Q: What does DFT (PBEsol) give for the rubidium thallium fluoride RbTl$_{2}$F$_{7}$ (Cmmm, No. 65) (remark: doubtful: two programs disagree under PBEsol)?
A: The lowest optical phonon at the zone centre (negative if imaginary) is -48.77 cm⁻¹.

Task: estimate the DFT (PBEsol) result for the (10-10) surface of Sr-Zn compound SrZn$_{2}$ (P6$_{3}$/mmc, No. 194) (t$_{film}$ = 5.0 Å).
Answer: surface energy 0.6 J/m²

Q: What does r²SCAN+rVV10 give for a neutral P vacancy (site 1 of 3) in In8P3As4Sb (R3m) (48-atom cell, from the pure elements) (remark: doubtful: it includes the strain energy of another functional's geometry)?
A: The formation energy is 2.8 eV.

Q: What does hybrid DFT (HSE06) give for the (010) surface of Y2NiGe6 (Amm2) (4.0 Å film) (remark: doubtful: it includes the strain energy of another functional's geometry)?
A: The surface energy is 1.1 J/m².

Q: What does r²SCAN+rVV10 give for a Mn-for-Mg substitution (Mn$_\text{Mg}$) in Mg-Ta-Pd compound MgTaPd$_{6}$ (P4/mmm, No. 123) (1-in-4 replacement)?
A: The density of states within about 0.4 eV of the Fermi level is 0.473 states/eV per atom, the spin polarisation near the Fermi level is 3.00 %, the net spin moment of the cell is 4.438 μB and the largest spin moment on one atom is 4.328 μB.

Q: What does hybrid DFT (HSE06) give for an As-for-Ti substitution (As$_\text{Ti}$) in hexagonal titanium diboride (1-in-8 replacement)?
A: The substitution energy is 8.2 eV.

Q: What does DFT (PBEsol) give for Si substituting for N in Cu3N (Pm-3m) (11.1% Si) (remark: doubtful: the moment doesn't fit the electron count, so bands are partly filled on this k-mesh)?
A: The net spin moment of the cell is 0.556 μB and the largest spin moment on one atom is 0.073 μB.

Q: What does DFT (PBEsol) give for the (10-10) surface of TaMoFe4 (P-3m1) (4.0 Å film)?
A: The density of states within about 0.2 eV of the Fermi level is 1.309 states/eV per atom, the spin polarisation near the Fermi level is -34.59 % and the largest spin moment on one atom is 2.287 μB.

Q: What does DFT (PBEsol) give for pentatitanium trisilicide (P6$_{3}$/mcm, No. 193)?
A: The lattice constant a is 7.402 Å and the lattice constant c is 5.071 Å.
As measured, it has a = 7.465, c = 5.162 Å (Mn5Si3 type (D8_8), exact alloy composition not known).

Task: estimate the PET-OMat-S (machine-learned potential) result for KPbRb$_{3}$SnZn$_{2}$ (Pm, No. 6).
Answer: volume 41 Å³ per atom

Task: estimate the optB88-vdW result for the (010) surface of Ti-Ir compound TiIr$_{2}$ (Cmmm, No. 65) (t$_{film}$ = 11.8 Å) (remark: doubtful: it includes the strain energy of another functional's geometry).
Answer: surface energy 3.3 J/m²

Task: estimate the r²SCAN+rVV10 result for a Ra-for-Cs substitution (Ra$_\text{Cs}$) (10-fold site) in cesium manganese iodide Cs$_{3}$MnI$_{5}$ (I4/mcm, No. 140) (1-in-12 replacement).
Answer: net spin moment of the cell 19 μB and largest spin moment on one atom 4.405 μB